Computed values

Formula  Space group  Case  Functional  Remark  Result
monoclinic ZrO2  P21/c  S on O's site, charge +3, spin 1/2, on the O site with 3 Zr at a mean 2.09 Å, about C1 symmetry, nucleus: Zr with 6 O at 2.03 to 2.30 Å and 1 S at 2.98 Å, 2.98 Å from the atom with the most spin  DD-PBE0 on HSE06 geometries  this charge is never the stable one  quadrupolar coupling constant of ⁹¹Zr -62.4 MHz; local spin population from Voronoi analysis 0.025 electrons
ordered Hf<sub>0.5</sub>Zr<sub>0.5</sub>O<sub>2</sub>  Pc  F-W pair (F<sub>O</sub>–W<sub>Hf</sub>), polar orthorhombic phase, Hf and Zr in alternate (001) planes, charge -1, spin 1, on the O site with 2 Hf and 1 Zr at a mean 2.11 Å, about C1 symmetry, nucleus: Zr with 7 O at 2.04 to 2.28 Å, 3.39 Å from the atom with the most spin  HSE06 hybrid DFT  not checked against measurements  quadrupolar coupling constant of ⁹¹Zr 17.8 MHz; η<sub>EFG</sub> 0.39